Computed values

4H-SiC, Ge_{Si}-P_{Si} complex, 4H host, defect with charge +1 and Cs point-group symmetry / r2SCAN / average distance between the defect P atom and 4 neighboring C atoms: 1.817 Å / net integrated spin magnetization: 0 μ_B